DFT results

* awaruite (FeNi₃), double counting: fixed, kelvin: 600: r²SCAN+DMFT at 600 K with a fixed double counting magnetic-ion contribution to the states at the poorer edge of the DMFT gap (0 if there is no gap or a wide band sets it) 0.00 %
* CuTa₂Te₄ (C2/m, No. 12): r²SCAN G-modulus 27 GPa, Young's modulus 71 GPa
* Ga(IO3)3 (P63), (10-10) surface: r²SCAN surface energy γ 0.45 J m⁻²
* Co₆Al₁₉ (C2/m, No. 12): revTPSS V/N 14.1 A^3/atom
* spinel MgRh₂O₄: r²SCAN+rVV10 G-modulus 56 GPa, Young's modulus 152 GPa
* LuSnSbO₆ (P312, No. 149): r²SCAN G-modulus 83 GPa, Young's modulus 214 GPa
* C15 GdNi₂, neutral nickel monovacancy: r²SCAN total magnetic moment change ΔM upon vacancy formation 0.35 Bohr magnetons
* LaY3O6 (Ia-3): HSE06 theoretical minimum direct band gap 5.57 eV
* KLuGe₂O₆ (C2/c, No. 15), (111̄) slab: r²SCAN+rVV10 surface energy γ 0.90 J m⁻²
* BiTiO3Cl (Pnma): HSE06 formation energy -2.16 eV atom⁻¹
* Hf2ReCu (Fm-3m): r²SCAN theoretical energy gap 0.00 eV
* Ga2Te3 (R-3c): r²SCAN+rVV10 V/N 27.5 A^3/atom